Simulation summary

[PBE] ErTb2CoGe2 (Pnma): volume per atom = 22.2 Å^3/atom